Computed values

formula, theory, smallest bond length between Si of the adsorbate and Rh of the surface [Å], d_Si–H of the adsorbed species [Å]
SiH/Rh(100) adsorption system, rev-vdW-DF2, 2.39, 1.50